{"compound": "Bi3AsO7", "space_group": "P-1", "system": "+1% biaxial strain in the (001) plane, other dimensions held", "method": "GGA-PBE", "calculated band gap [eV]": 2.07}
{"compound": "GaAlN2", "space_group": "No. 156", "method": "GGA-PBEsol", "calculated smallest direct gap [eV]": 2.499}
{"compound": "MnFe5Ni6", "space_group": "No. 123", "system": "-3% isotropic strain within the (001) plane", "method": "GGA-PBEsol", "density of states within about 0.4 eV of the Fermi level [states/eV per atom]": 1.000, "spin polarisation near the Fermi level [%]": -4.18, "largest spin moment on one atom [μB]": 2.413, "energy relative to the unstrained cell [meV/atom]": 20.52, "mean in-plane stress, positive in tension [GPa]": -9.940}
{"compound": "cubic caesium tin bromide", "method": "vdW-DF-cx", "bulk modulus [GPa]": 22}